Simulation summary

Calculations on Se at the P position (SeP) (site 3 of 3) in monoclinic In7NP6 (space group Cm) (1 of 12 replaced) with DFT-r2SCAN yield a lattice parameter along the a axis of 7.105 Å, a unit-cell parameter b of 28.71 Å, a unit-cell edge length c of 4.115 Å, an average distance from the impurity site to the 4 nearest atoms of 2.735 Å and a volume change per atom of 1.647 %.